Simulation summary

With r²SCAN+U, we obtain for V<sub>3</sub>SrNa<sub>2</sub>O<sub>9</sub> (#14) a mean Bader charge on sodium atoms of 0.90 e, a mean Bader charge on strontium atoms of 1.65 e, a mean Bader charge on vanadium atoms of 2.23 e and a mean Bader charge on oxygen atoms of -1.13 e.